Simulation summary

r2SCAN+rVV10 run on Rh/Cu(110) (single adatom) finished: distance to the closest Cu atom at the transition state for the easiest surface hop = 2.35 Å, Δz from the clean surface's topmost atom, at the saddle point of the hop with the lowest activation energy = 1.13 Å, Bader charge at the transition state for the most favourable hop = -0.31 e, magnitude of the Hirshfeld atomic spin population N↑ − N↓ of the adatom at the easiest hop's saddle point = 0.00 Bohr magnetons